GeSeS (Pc) by r2SCAN+D4 -> density 3.84 g/cm³, energy above competing phases 15 meV/atom; vs measured: GeSeS (β): density 3.6 g/cm³ (phase obtained by shock compression)
Hg1 Mg2 S4 Zn1 (I-42m, tetragonal) by DFT (r2SCAN) -> formation energy -1.12 eV/atom